First-principles data

Compound; Space group; Theory; Energy relative to the Cm ordering with 58% unlike pairs [meV atom⁻¹]
HgZnSe2; Cm; PBEsol; 18.05